Calculated properties

Calculations on the etch step (*Ge)(*Si)SiCl2 + HCl(g) → (*Ge)SiCl3 + *SiH (HCl breaking the Si-Si back bond; once the site has reacted with 1 Cl2; Ge in place of one of the site's Si neighbours) on Si(100)-(2×1), with one Cl on each dimer atom (1.18 nm² cell) with r2SCAN+rVV10 (remark: includes the strain of a crowded layer; its k-points omit Γ, so the gap may be too wide) yield a highest occupied level of the slab (before the step, relative to vacuum) of -6.11 eV, a lowest unoccupied level of the slab (before the step, relative to vacuum) of -4.62 eV, a highest occupied level of the slab (after the step, with any gaseous product gone, relative to vacuum) of -6.18 eV and a lowest unoccupied level of the slab (after the step, with any gaseous product gone, relative to vacuum) of -4.55 eV.
Calculations on the etch step (*O)SiF3 + HF(g) + HF(g) → *OH + HF(g) + SiF4(g) (HF breaking the last Si-O back bond, with a second HF as the proton's relay; once the site has reacted with 1 HF) on amorphous SiO₂ with 4.1 × 10¹⁴ F atoms/cm² (Si site with initial Si-F bond lengths of 1.56, 1.57 and 1.57 Å and Si-O of 1.61 Å, cleavage of the 1.61 Å bond, 1.45 nm² surface cell) with r2SCAN+rVV10 (remark: one edge is a state of the slab's back; one patch of a glass that a learned potential made; one site of one small amorphous model; the surface is metastable, as it has a lower form) yield a highest occupied level of the slab (before the step, relative to vacuum) of -8.87 eV, a lowest unoccupied level of the slab (before the step, relative to vacuum) of -2.41 eV and a highest occupied level of the slab (after the step, with any gaseous product gone, relative to vacuum) of -8.34 eV.
Calculations on the etch step (*N)2(*NH)Si(SH) + H2O(g) → (*N)2Si(OH)(SH)···*NH2 (H2O adding across the Si-N back bond (to *NH)) on (0001)-oriented β-Si₃N₄ covered by NH₂ and NH species at respective areal densities of 6.0 and 6.0 per nm² (lateral cell size: 1.50 nm²) with r2SCAN+rVV10 yield a highest occupied level of the slab (before the step, relative to vacuum) of -4.55 eV, a lowest unoccupied level of the slab (before the step, relative to vacuum) of -0.64 eV and a change in the cell's outward dipole (at the transition state, from the surface before the step) of -0.10 e Å.
With r2SCAN+rVV10, we obtain for the etch step (*Ge)2(*SiCl)GeCl + H(g) → (*Ge)(*SiCl)GeHCl + *Ge• (H• breaking the Ge-Ge back bond) on Cl-terminated Si₀.₅Ge₀.₅(100)-(2×1) with one Cl per dimer atom (at a site with one Ge that starts bonded to Cl at 2.16, Ge at 2.44, Ge at 2.45 and Si at 2.47 Å, whose 2.45 Å bond breaks, 1.22 nm² cell) (remark: its k-points omit Γ, so the gap may be too wide; one random arrangement of the alloy) a highest occupied level of the slab (before the step, relative to vacuum) of -6.30 eV and a lowest unoccupied level of the slab (before the step, relative to vacuum) of -4.82 eV.
Calculations on an inhibitor layer of hexamethyldisilazane (bound by SiMe3(NHSiMe3) + H* → SiC3H9* + SiC3H11N) on a-HfO₂ slab with 6.7 surface OH per nm² (1.19 nm² slab cell, inhibitor loading 0.8 molecules/nm²) with r2SCAN+rVV10 (remark: one patch of a glass that a learned potential made; this layer may not form) yield a highest occupied level of the slab (relative to vacuum) of -5.70 eV and a lowest unoccupied level of the slab (relative to vacuum) of -1.42 eV.